missing O atom near the interface of amorphous SiO2 with amorphous InGaZnO4, 5.9 Å into the amorphous SiO2 from interface 2, total charge 0, reaction: Si-Si + HF → Si-F + H-Si; RPBE (remark: one path at one site in one model; may include a change elsewhere in the stack; the reactants have a lower arrangement; not checked against measurements); energy of the reaction-path starting point relative to the neutral site and HF at infinite separation 0.12 eV
non-defect In-O bond near the interface of a-InGaZn4O7 covered by a-Al2O3, 2.0 Å into the amorphous InGaZn4O7 from interface 2, total charge 0, reaction: among the atoms of In-O + HF, a step that breaks In-O, Zn-F, Zn-O, Zn-O, O-H and Al-O and forms In-F, Zn-O, Zn-O, Zn-F, O-Al, Al-O and O-H; HISS (remark: one path at one site in one model; not checked against measurements); energy of the reaction-path starting point relative to the neutral site and HF at infinite separation -0.11 eV; E_FS relative to neutral site + HF(g) -0.91 eV
V_O near the SiO2/Si(001) interface, 0.0 Å into the Si from interface 1, total charge 0, reaction: Si-Si + HF → Si-F + H-Si; RPBE (remark: one path at one site in one model; an end point may not be fully relaxed; the path dips below its start; the reactants have a lower arrangement; not checked against measurements); energy of the reaction-path starting point relative to the neutral site and HF at infinite separation 0.44 eV
non-defect Hf-O bond near the interface of a-SiO2 covered by a-HfO2, 2.1 Å into the amorphous HfO2 from interface 1, total charge 0, reaction: Hf-O + HF → Hf-F + H-O; RPBE (remark: one path at one site in one model; not checked against measurements); energy of the reaction-path starting point relative to the neutral site and HF at infinite separation 0.63 eV; transition-state energy relative to the isolated neutral site and gas-phase HF 1.86 eV; E_FS relative to neutral site + HF(g) 1.85 eV